First-principles data

When the reaction SiH4(g) → SiH3* + H* (dissociative adsorption; SiH3 goes to the Sb atom and H to the Al atom) at two bonded surface atoms (bare Al and bare Sb) on AlSb(110) clean surface (1.61 nm² cell) is calculated with r²SCAN+rVV10, the R(Si-Sb) in the transition-state geometry, new bond is 2.76 Å, the R(H-Al) in the transition-state geometry, new bond is 1.63 Å, the TS bond length of the Si–H bond that is cleaved is 1.87 Å and the lower bound on ν_imag at the transition state is 123 cm⁻¹.